First-principles data

formula; symmetry; case; functional; remark; result
an extra Ag atom in amorphous silicon oxycarbide with 9% C and no H; -; charge +1, mean over cells; r²SCAN; the glass is a bond-switching model; "Bader charge of Ag (at the transition state of migration) 0.82 e; net spin moment (at the transition state of migration) 0.0 μB; distance from Ag to its nearest atom (at the transition state of migration) 2.42 Å; strain energy of the glass (at the transition state of migration) 0.30 eV"
Ag on W's site in amorphous W39Si23N38; -; mean over sites; r²SCAN; a learned potential made the glass; "Bader charge of Ag 0.01 e; Bader volume of Ag 16.5 Å³; magnetic moment of Ag 0 μB; distance from Ag to its nearest atom 2.26 Å"
α-Al2O3; R-3c; interstitial Ag, charge +1, atom: Ag with 6 O at 2.17 to 2.18 Å and 2 Al at 2.25 to 2.26 Å, part of the defect; r²SCAN; metastable, as the same atoms form a lower defect; Bader charge of Ag (ground state) 0.38 e
single interstitial Ag atom in a-HfO2; -; charge state q = +1, lowest-energy site per supercell, averaged over supercells; r²SCAN; a learned potential made the glass; "Bader charge of Ag 0.62 e; net spin moment 0.0 μB"
Al2Au; Fm-3m; vacancy-mediated migration of Ag, occupying the Al lattice site, associated with a missing Al atom; r²SCAN; -; "Bader charge of Ag (in the lowest state) -0.13 e; magnetic moment of Ag (in the lowest state) 0 μB; relaxation volume (in the lowest state) 0.6 Å³; shortest Ag-Au distance (in the lowest state) 2.74 Å; shortest Ag-Al distance (in the lowest state) 2.97 Å"
HfC; Fm-3m; vacancy-mediated migration of Ag, occupying the Hf lattice site, associated with a missing Hf atom; r²SCAN; -; "Bader charge of Ag (in the lowest state) 0.08 e; magnetic moment of Ag (in the lowest state) 0 μB; relaxation volume (in the lowest state) -3.6 Å³; shortest Ag-C distance (in the lowest state) 2.34 Å"
Ag dissolved interstitially in low-k organosilicate glass (SiCOH) with two CH3 groups for every three Si; -; +1 charge state, average over supercells; r²SCAN; the glass is a bond-switching model; "Bader charge of Ag (at the start of migration) 0.72 e; net spin moment (at the start of migration) 0.0 μB; distance from Ag to its nearest atom (at the start of migration) 2.27 Å; strain energy of the glass (at the start of migration) 0.38 eV"
W; Pm-3n; vacancy-mediated migration of Ag, occupying the W lattice site, associated with a missing W atom; r²SCAN; -; "Bader charge of Ag (at the transition state) -0.53 e; magnetic moment of Ag (at the transition state) 0 μB; relaxation volume (at the transition state) -4.2 Å³; shortest Ag-W distance (at the transition state) 2.59 Å"
Ag at an Ru site in a-Ru72B28; -; sample mean, one value per site; r²SCAN; a learned potential made the glass; "Bader charge of Ag -0.01 e; Bader volume of Ag 14.0 Å³; magnetic moment of Ag 0 μB; distance from Ag to its nearest atom 2.30 Å"
an extra Ag atom in amorphous Si3N4; -; charge +1, mean over cells' lowest sites; r²SCAN; "a learned potential made the glass; the guest binds to a flaw of the glass in some cells"; "Bader charge of Ag 0.54 e; net spin moment 0.0 μB"